DFT results

- diamond cubic silicon, substitutional nitrogen, charge 0, spin 1/2, about C3v symmetry, nucleus: N with 3 Si at 1.84 Å, part of the defect, 3.14 Å from the atom with the most spin: hybrid DFT (HSE06) isotropic ¹⁴N hyperfine coupling a 34.5 MHz, axial ¹⁴N hyperfine coupling b (A∥ = a + 2b) 2.18 MHz, quadrupole coupling eQVzz/h of ¹⁴N -3.10 MHz, field-gradient asymmetry η 0.00, net spin on the atom (in its Voronoi cell) 0.072 electrons, net s spin on the atom (in its PAW sphere) 0.011 electrons